First-principles data

formula; case; theory; remark; Hf 4f7/2 core-level shift with respect to the substrate line [eV]; ΔBE_initial(Hf 4f7/2) vs. substrate peak [eV]; core-hole screening contribution to the Hf 4f7/2 BE shift relative to the substrate signal [eV]
clean monoclinic HfO2(-111) slab; "surface Hf atom (bonded to 6 O, and to Cl of the adsorbate; 1.3 Å below the adsorbate-free surface's top heavy atom) beside the adsorbed product of the step MoO2Cl2 → MoO2Cl* + Cl*, adsorbed at an areal density of 0.76/nm²"; r2SCAN ΔSCF on r2SCAN+rVV10 geometries; "its lab check passed, but had no case like this; the product may have lower forms; less sure for a transition metal in a compound"; 0.11; 0.07; 0.04